First-principles data

crystal, system, functional, remark, integrated s spin density within the atom's PAW sphere [electrons], p-projected spin density integrated over the atomic PAW sphere [electrons]
amorphous InGaZnO4 cooled from the melt at 3 K/ps, "O atom (neighbours Ga at 1.83 Å (which has 3 O), Zn at 1.92 Å (4 O), In at 2.08 Å (5 O); 2.78 Å from the defect) at an O vacancy (charge +1; the missing O was bonded to 2 Ga and 1 Zn; nearest metals Ga at 1.6 Å, Zn at 1.7 Å, Ga at 2.1 Å, Zn at 3.6 Å and Zn at 3.6 Å)", DFT (r2SCAN), a learned potential made the glass; this form is never the stable one in HSE06, 0.004, 0.045